We ran PET-OMat-S (machine-learned potential) on FeCo2 (P-6m2) (-2.4% biaxial strain in the (0001) plane) and found that its volume is 9.7 Å³/atom.
When BaAl4 (I4/mmm) is calculated with WC, the density of states within about 0.2 eV of the Fermi level is 0.286 states/eV per atom.